DFT results

BaIn2Se2S2 (Cccm), at 600 K
functional: r2SCAN+rVV10
third-order anharmonic force in classically sampled thermal configurations as a percent of the harmonic force: 28
percentage contribution of four-phonon processes to the scattering of heat-carrying phonons: 16
percent of lattice heat conduction due to interband phonon tunneling: 9

KHoW2O8 (C2/c)
functional: DFT (r2SCAN)
remark: 4f levels left out
ΔE_hull: 0.0 meV per atom
density: 7.43 g/cm3
energy of formation including the spin-orbit interaction: -2.771 eV atom⁻¹

La2W2O9 (P-1)
functional: DFT (r2SCAN)
max. polar LO freq.: 921 cm-1

HfFeGe (P-62m)
functional: DFT (r2SCAN)
1D u_rms(Hf) at 298 K: 0.064 Å
1D u_rms(Fe) at 298 K: 0.072 Å
1D u_rms(Ge) at 298 K: 0.067 Å

LaCrSeO6 (P-31c)
functional: r2SCAN+U
largest phonon frequency in the Brillouin zone: 734 cm-1
mean phonon frequency: 394 cm-1
first-moment Debye temperature: 757 K
maximum phonon gap: 38 cm-1
phonon zero-point energy EZP: 73.4 meV per atom
gravimetric heat capacity at constant volume (298 K): 0.445 J g⁻¹ K⁻¹

KAlAs2O7 (P-1), holes
functional: HSE06 + spin-orbit coupling
remark: The holes are so heavy that they may hop rather than move in bands, which the calculation assumes
Seebeck coefficient at 300 K and a carrier concentration of 1e+18 cm⁻³: 713 uV/K
Seebeck coefficient at 300 K and a carrier concentration of 1e+19 cm⁻³: 515 uV/K
Seebeck coefficient at 300 K and a carrier concentration of 1e+20 cm⁻³: 317 uV/K
Seebeck coefficient at 300 K and a carrier concentration of 1e+21 cm⁻³: 126 uV/K

CuGa2AsSe2 (I-4m2)
functional: DFT (r2SCAN)
remark: without LO-TO splitting
highest phonon wavenumber at q = 0 (without LO–TO splitting): 269 cm-1

BaCa2(CO3)2F2 (Cmcm)
functional: DFT (r2SCAN)
pressure shift rate of the highest-frequency vibrational mode: 5.0 cm-1/GPa
γi of the highest-frequency mode: 0.20
lowest mode gamma of vibrations at 50 cm-1 or higher: -0.06
B: 64 GPa

half-Heusler titanium cobalt antimonide
functional: DFT (r2SCAN)
remark: signs depend on the cell's orientation
electro-optic coefficient r41: -1.31 pm/V

stillwellite-type PrGeBO5 (P31), absolute temperature 600 K
functional: DFT (r2SCAN)
phonon frequency below which 50% of the heat is carried for a grain size of 100 nm: 67 cm-1
phonon frequency below which 90% of the heat is carried for a grain size of 100 nm: 607 cm-1

MgAl2TeSe3 (P1), absolute temperature 600 K
functional: r2SCAN+rVV10
third-order anharmonic force in classically sampled thermal configurations as a percent of the harmonic force: 26
percentage contribution of four-phonon processes to the scattering of heat-carrying phonons: 14
percent of lattice heat conduction due to interband phonon tunneling: 3

Ca2Bi (I4/mmm)
functional: HSE06 + spin-orbit coupling
a-axis electrical conductivity per relaxation time σ/τ of the undoped material at 300 K: 0.00090 ×10¹⁸ per Ω m s
a-axis electrical conductivity per relaxation time σ/τ of the undoped material at 600 K: 0.19 ×10¹⁸ per Ω m s
a-axis electrical conductivity per relaxation time σ/τ of the undoped material at 900 K: 1.4 ×10¹⁸ per Ω m s
σc/τ (undoped, 300 K): 0.00035 ×10¹⁸ per Ω m s
σc/τ (undoped, 600 K): 0.046 ×10¹⁸ per Ω m s
σc/τ (undoped, 900 K): 0.26 ×10¹⁸ per Ω m s

CuBe2 (Fd-3m)
functional: DFT (r2SCAN)
room-temperature resistivity: 5 uOhm cm

MgTeO4 (P2/c)
functional: DFT (r2SCAN)
remark: without LO-TO splitting
highest phonon wavenumber at q = 0 (without LO–TO splitting): 821 cm-1

La4O4S3 (Amm2)
functional: DFT (r2SCAN)
max. longitudinal piezo coefficient e: 0.43 C/m²
longitudinal d_max: 11.8 pC/N
largest shear component of the piezoelectric strain tensor: 30.0 pC/N
hydrostatic d coefficient magnitude: 0.1 pC/N
longitudinal g_max: 68.0 mV m/N
(k_t²)_max: 0.9 %

Cu2CdSiSe4 (I-42m)
functional: DFT (r2SCAN)
remark: signs depend on the cell's orientation
SHG tensor component d14: -39.3 pm/V

Ba3ZnRu2O9 (P-3m1), absolute temperature 300 K
functional: DFT (r2SCAN)
phonon frequency below which 50% of the heat is carried for a grain size of 100 nm: 85 cm-1
phonon frequency below which 90% of the heat is carried for a grain size of 100 nm: 258 cm-1

MnP-type rhodium monogermanide
functional: DFT (r2SCAN)
temperature coefficient of resistance (TCR) at 300 K: 0.35 % per K
volume resistivity at 77 K: 7.8 uOhm cm
resistivity of a 8 nm nanowire along the most favorable of the three axes at 300 K: 26 uOhm cm
current-weighted electron mean free path at 300 K: 3.7 nm
Drude momentum relaxation time at 300 K: 6.8 fs
Wiedemann–Franz estimate of κe at T = 300 K: 18 W/(m·K)

zinc monoxide (P3m1)
functional: r2SCAN + spin-orbit coupling
remark: The undoped crystal's own electrons and holes change the coefficient by 10 μV/K or more up to 10¹⁸ per cm³ at 900 K, and the second set's often at heavier doping and lower temperature too. Those values hang on the gap, and on giving electrons and holes the same relaxation time. r2SCAN usually makes a gap too narrow. HSE06 gives these bands a gap of 2.44 eV
ratio of electrical conductivity to relaxation time at 900 K without doping: 0.0079 ×10¹⁸ per Ω m s

BaSrTeS (R3m)
functional: r2SCAN+rVV10 and r2SCAN
αe: 1.73
electron polaron binding energy: 46 meV
electron polaron effective mass: 0.58 m₀
αh: 2.14
binding energy of the hole polaron: 57 meV
m* (hole polaron): 1.1 m₀

orthorhombic disilver chromate
functional: DFT (r2SCAN)
vibrational free energy at 50 K: 57 meV per atom
vibrational free energy at 100 K: 52 meV per atom
vibrational free energy at 200 K: 34 meV per atom
vibrational free energy at 298 K: 7 meV per atom
vibrational free energy at 600 K: -112 meV per atom
vibrational free energy at 1000 K: -325 meV per atom

InMoO4F (C2/m), n-type carriers
functional: HSE06 + spin-orbit coupling
maximum S²σ/τ at 300 K: 11 ×10¹⁰ W/(m K² s)
maximum S²σ/τ at 600 K: 19 ×10¹⁰ W/(m K² s)
maximum S²σ/τ at 900 K: 22 ×10¹⁰ W/(m K² s)

huntite-type YSc3(BO3)4, n-type carriers
functional: HSE06 + spin-orbit coupling
remark: The electrons are so heavy that they may hop rather than move in bands, which the calculation assumes
maximum S²σ/τ at 300 K: 16 ×10¹⁰ W/(m K² s)
maximum S²σ/τ at 600 K: 20 ×10¹⁰ W/(m K² s)
maximum S²σ/τ at 900 K: 19 ×10¹⁰ W/(m K² s)

CaAl2S4 (Cccm)
functional: DFT (r2SCAN)
average vibrational frequency of the calcium atoms: 134 cm-1
average vibrational frequency of the aluminum atoms: 333 cm-1
average vibrational frequency of the sulfur atoms: 250 cm-1